Simulation summary

r²SCAN run on ScCoAl (space group Amm2) (remark: 29% if the elements aren't told apart) finished: relative area of the most exposed facet family in the Wulff construction = 20 %